DFT results

DFT (PBEsol) run on LaLuCO (R3m) finished: lattice parameter a = 3.551 Å, c = 17.59 Å, volumetric mass density = 8.865 g/cc, average nearest-neighbor distance ⟨dNN⟩ = 2.458 Å